{"formula": "alpha-Al2O3", "sg": "R-3c", "case": "Bi on Al's site, charge +1, spin 1/2, about C3 symmetry, nucleus: O with 3 Al at 1.84 to 1.98 Å and 1 Bi at 2.08 Å, 2.08 Å from the atom with the most spin, mean of 3 alike", "xc": "r2SCAN on HSE06 geometries", "remark": "in a test radical the isotropic part was over 25% off the all-electron value", "isotropic ¹⁷O hyperfine constant A_iso [MHz]": -75.5, "anisotropic part b of the ¹⁷O hyperfine interaction (A∥ = a_iso + 2b) [MHz]": -31.3}
{"formula": "ordered Hf0.5Zr0.5O2", "sg": "Pc", "case": "N interstitial, N↑ − N↓ equivalent to 1 μB at q = +2 and 0 μB at q = +1, higher-lying local minimum at q = +1", "xc": "DFT (r2SCAN)", "remark": "this method missed its lab check", "(2+/+) CTL above the VBM [eV]": 0.79, "(2+/+) CTL below the CBM [eV]": 3.68}
{"formula": "amorphous InGaZnO4 with 6.9 OH per nm²", "case": "surface Ga atom (bonded to 4 O, and to N of the adsorbate; 0.8 Å below the adsorbate-free surface's top heavy atom) beside intact adsorbed Hf(NEtMe)4, coverage 0.43 per nm²", "xc": "PBEsol ΔSCF on r2SCAN+rVV10 geometries", "remark": "its lab check passed, but had no case like this; one small patch, and a learned potential made the glass; the surface is metastable, as it has a lower form; its calibration, in a metal, may not carry over; at best metastable, as a reacted form is lower", "BE(Ga 2p3/2) relative to E_vac of the surface prior to adsorption (single-line experimental calibration) [eV]": 1121.56}
{"formula": "pristine surface of amorphous HfO2", "case": "surface Hf atom (bonded to 5 O, and to Cl of the adsorbate; 1.7 Å below the adsorbate-free surface's top heavy atom) beside reacted HfCl4 (split into Cl3Hf (on Hf and O) and Cl (on Hf)), surface coverage 0.84 nm⁻²", "xc": "r2SCAN on r2SCAN+rVV10 geometries", "remark": "one small patch, and a learned potential made the glass; other products may be lower", "Bader charge on Hf in the ground state [e]": 2.59, "Bader charge on Hf in the core-hole state, including the charge of the hole [e]": 2.71}
{"formula": "dissociation of adsorbed C2H5 into C2H4* and H* on Al-terminated NiAl(100)", "xc": "harmonic transition-state theory on r2SCAN+rVV10//rev-vdW-DF2", "remark": "the same calculation in rev-vdW-DF2 missed its lab check on barriers", "log10(k_f/s⁻¹) at 200 °C": 2.6, "log10(k_f/s⁻¹) at 300 °C": 4.2, "log10(k_f/s⁻¹) at 400 °C": 5.3, "300 °C reverse rate constant per site at unit coverages, log10(k/s⁻¹)": 0.2}
{"formula": "Si(100)-(2×1), with one H on each dimer atom", "case": "band of the rock of CH3 bonded to C (the 2nd highest in wavenumber of 5 such; 4 modes per cell) at the reacting site after the step Si-H* + Mo(NtBu)2(NMe2)2 → Si-Mo(NtBu)2(NMe2)* + HNMe2, 1.2 nm² cell", "xc": "r2SCAN+rVV10", "remark": "not checked against measurements; the product may have lower forms", "IR intensity per cell from the dynamic dipole normal to the surface [km/mol]": 0.1}
{"formula": "Si-doped wurtzite ZnO with Si on 2.08% of cation sites and charge-compensating vacancies on 2.08% of cation sites", "case": "zero stress, one Zn46SiO48 SQS supercell, coherent switching path through the planar layered-hexagonal structure", "xc": "DFT-PBEsol", "remark": "not checked against measurements", "switching barrier E_b [meV per formula unit]": 110.5, "total energy change on polarization reversal with the dopant configuration frozen [meV per formula unit]": 0.0, "spontaneous polarization P_s (half the switched charge along c) [μC/cm2]": 85.6}
{"formula": "beta-Si3N4 (0001) surface bearing 6.0 NH2 and 6.0 NH per nm²", "case": "etch step F2(g) → 2 F (near the surface, with no covalent bond to it), with none of the surface's bonds parted, where those two aren't free atoms, but lie 2.0 Å apart as the molecule's anion (the first reaction of F2 near the Si-N back bond of (*N)2SiF2; once the site has reacted with 1 HF; the site also has a dative bond to *NH2), 1.50 nm² supercell", "xc": "r2SCAN+rVV10", "remark": "not checked against measurements; its electronic state is in doubt; the gas has taken charge in one state, which semilocal DFT tends to put too low", "reaction energy ΔE_r from the isolated reactants to the product [eV]": -1.51}